1. stannous selenide (SnSe) (space group P3m1, no. 156): rVV10 (remark: doubtful: it relaxed to a cell whose proportions differ from the given one's by over 8%) lowest Γ-point phonon frequency excluding acoustic modes (imaginary reported as negative) 128.5 cm-1
2. Nb2PtPd (space group P4/mmm, no. 123): DFT-PBEsol lowest Γ-point phonon frequency excluding acoustic modes (imaginary reported as negative) 107.1 cm-1, phonon resistivity ρ_ph perpendicular to c at room temperature 11.03 μΩ·cm, e-ph resistivity at room temperature (I ∥ c) 9.222 μΩ·cm, total EPC strength λ 0.373, average distance an electron travels between collisions at room temperature 8.409 nm
3. AlB7N8 (space group P3m1, no. 156): DFT-PBEsol lowest Γ-point phonon frequency excluding acoustic modes (imaginary reported as negative) 127.5 cm-1, orientation-averaged phonon thermal conductivity at room temperature 265.2 W/(m·K), lattice thermal conductivity perpendicular to the c axis at room temperature 342.1 W/(m·K), κ_ph ∥ c at room temperature 111.5 W/(m·K), average lattice thermal conductivity of the isotopically pure crystal at room temperature 352.3 W/(m·K)
4. ordered GaP0.6Sb0.4 (space group R3m, no. 160): DFT-r2SCAN lowest Γ-point phonon frequency excluding acoustic modes (imaginary reported as negative) 39.16 cm-1, orientation-averaged phonon thermal conductivity at room temperature 21.12 W/(m·K), lattice thermal conductivity perpendicular to the c axis at room temperature 24.41 W/(m·K), average lattice thermal conductivity of the isotopically pure crystal at room temperature 21.73 W/(m·K)
5. ordered In0.625Al0.375N (space group Cm, no. 8): DFT-HSE06 lowest Γ-point phonon frequency excluding acoustic modes (imaginary reported as negative) 74.52 cm-1
6. Sr2HgO2Cl2 (space group C2/m, no. 12): DFT-r2SCAN lowest Γ-point phonon frequency excluding acoustic modes (imaginary reported as negative) 36.34 cm-1, ε_∞ (isotropic average) 3.322, n_∞ (orientational average) 1.823
7. Y2CoAl3 (space group Cm, no. 8): PET-OMat-S (machine-learned potential) lowest Γ-point phonon frequency excluding acoustic modes (imaginary reported as negative) 81.47 cm-1
8. cubic rubidium magnesium trichloride, biaxial ε_∥ = +0.5%, (110) plane: r2SCAN+D4 lowest Γ-point phonon frequency excluding acoustic modes (imaginary reported as negative) 72.88 cm-1, ε_∞ (isotropic average) 2.712, n_∞ (orientational average) 1.647
9. BaTiP2O8 (space group P-3m1): DFT-PBEsol lowest Γ-point phonon frequency excluding acoustic modes (imaginary reported as negative) -79.42 cm-1, ε_∞ (isotropic average) 3.718, n_∞ (orientational average) 1.928, birefringence Δn (n_e − n_o) -0.082
10. La2AsS (space group P4/mmm, no. 123): DFT-r2SCAN lowest Γ-point phonon frequency excluding acoustic modes (imaginary reported as negative) 84.91 cm-1
11. Cd2Zn5S7 (space group R3m, no. 160): DFT-PBEsol lowest Γ-point phonon frequency excluding acoustic modes (imaginary reported as negative) 29.22 cm-1, ε_∞ (isotropic average) 6.185, orientation-averaged phonon thermal conductivity at room temperature 9.345 W/(m·K), lattice thermal conductivity perpendicular to the c axis at room temperature 10.60 W/(m·K), κ_ph ∥ c at room temperature 6.831 W/(m·K), average lattice thermal conductivity of the isotopically pure crystal at room temperature 9.919 W/(m·K)
12. ordered In0.75Ga0.25Se (space group R3m, no. 160), uniaxially strained by -0.8% along [11-20]: r2SCAN+D3(BJ) lowest Γ-point phonon frequency excluding acoustic modes (imaginary reported as negative) 16.86 cm-1
13. Ca2PtPd (space group Fm-3m, no. 225): DFT-r2SCAN lowest Γ-point phonon frequency excluding acoustic modes (imaginary reported as negative) 68.98 cm-1
14. c-boron nitride, shear strain of +2.25% between the [110] and [001] directions: DFT-r2SCAN lowest Γ-point phonon frequency excluding acoustic modes (imaginary reported as negative) 1010 cm-1
15. ordered Ga0.6Al0.4P0.6Sb0.4 (space group Imm2, no. 44), biaxial ε_∥ = -2%, (001) plane: PET-OMat-S (machine-learned potential) lowest Γ-point phonon frequency excluding acoustic modes (imaginary reported as negative) 46.30 cm-1
16. Sn5Si2C (space group P3m1): SevenNet-0 (machine-learned potential) (remark: doubtful: it relaxed to a cell whose proportions differ from the given one's by over 8%) lowest Γ-point phonon frequency excluding acoustic modes (imaginary reported as negative) -25.57 cm-1